Crystal, Symmetry, Case, Method, Remark, Result
tetragonal Ni2Al3, "I4/mmm, no. 139", -, GGA-PBEsol, -, DOS within ~0.4 eV of E_F 0.283 states/eV per atom
SrLiSbTe3, P21/m, -, r²SCAN, -, average electron effective mass 0.21 mₑ
monoclinic TaTiMn4B2, "C2/m, no. 12", 2 + 2 superlattice, GGA-PBEsol, -, net spin moment 0.12 μB per atom
Ti3Sn, Pm-3n, -, GGA-PBEsol, -, formation energy from the elements -0.35 eV atom⁻¹
triclinic Zn2SnPbPBi2Sb, "P1, no. 1", 2 + 2 superlattice, GGA-PBEsol, -, mean bond length at the Pb site for 4-fold coordination 2.887 Å
orthorhombic TaTiSi4, "F222, no. 22", 1 + 1 superlattice, SOGGA, -, DOS within ~0.4 eV of E_F 0.278 states/eV per atom
monoclinic LiMgIr4Sn4, "P21/m, no. 11", 2 + 2 superlattice, GGA-PBEsol, -, formation energy from the elements -0.30 eV atom⁻¹
tetragonal AgCuAuI2Br2, "P-4, no. 81", 2 + 2 superlattice, r²SCAN, -, ρ 6.067 g/cm³; average nearest-neighbor distance 2.555 Å; lattice parameter a 6.171 Å; cell parameter along the c axis 11.24 Å; mean bond length at the I site for 3-fold coordination 2.689 Å; mean bond length at the Br site for 3-fold coordination 2.628 Å
rhombohedral Ti3V3MoFe, "R-3, no. 148", 2 + 2 superlattice, LAK, doubtful: it includes the strain energy of another functional's geometry, formation energy from the elements 0.20 eV atom⁻¹
orthorhombic YSn, "Cmcm, no. 63", -, r2SCAN-L, -, theoretical band gap 0.00 eV
triclinic In2H2SeS, "P-1, no. 2", 2 + 2 superlattice, rev-vdW-DF2, -, V/N 24.0 Å^3/atom
BaAlSnH, P3m1, -, AM05, doubtful: it includes the strain energy of another functional's geometry, formation energy from the elements -0.56 eV atom⁻¹
orthorhombic KRbTiCl5, "Pmm2, no. 25", 2 + 2 superlattice, MACE-MPA-0 (machine-learned potential), -, V/N 31.1 Å^3/atom
tetragonal CoFeAl4, "P4/mmm, no. 123", -, PET-OMat-S (machine-learned potential), -, V/N 12.9 Å^3/atom
Fe4PtNi, P6/mmm, -, PET-OMat-S (machine-learned potential), -, formation energy from the elements 0.01 eV atom⁻¹
orthorhombic LiLa2AuO2TeS, "Pmm2, no. 25", 1 + 1 superlattice, HSE, -, m_h* (harmonic average over directions) 0.445 mₑ